Simulation summary

We ran GGA-PBE on the (0001) face of hexagonal Ni3Sn (10.5 Å film) (remark: doubtful) and found that its DOS within ~0.2 eV of EF is 0.838 states/eV per atom.